Simulation summary

At the r2SCAN+rVV10 level, the band of the rock of CH3 bonded to Si (the 3rd highest in wavenumber of 3 such; one mode per cell) at the reacting site after the step O-H* + SiMe3(NMe2) → O-SiMe3* + HNMe2 on dried amorphous SiO2, with strained, exposed Si and 1.4 free OH per nm² (1.5 nm² cell) (remark: not checked against measurements; one small patch, and a learned potential made the glass; the product may have lower forms) shows an infrared intensity per cell for polarization perpendicular to the surface of 0.7 km/mol.